Calculated properties

CeBaO3 (space group Pm-3m, cubic) | r²SCAN | electric field gradient Vzz at Ba: 0.00 ×10²¹ V/m² | electric field gradient Vzz at Ce: 0.00 ×10²¹ V/m² | electric field gradient Vzz at O: -2.17 ×10²¹ V/m² | ηQ(O): 0.00 | magnitude of the O quadrupole coupling constant: 1.34 MHz | O NQR frequency ν_NQR (highest line): 0.403 MHz
GaNiSi (space group F-43m, cubic) | r²SCAN | imaginary part of the dielectric constant due to interband transitions at 0.5 eV: 28 | imaginary part of the dielectric constant due to interband transitions at 0.75 eV: 7.0 | imaginary part of the dielectric constant due to interband transitions at 1 eV: 2.8 | imaginary part of the dielectric constant due to interband transitions at 1.25 eV: 3.1 | imaginary part of the dielectric constant due to interband transitions at 1.5 eV: 3.9 | imaginary part of the dielectric constant due to interband transitions at 2 eV: 5.5